DFT results

GaN, sheet by HSE06 hybrid DFT -> electron affinity 2.68 eV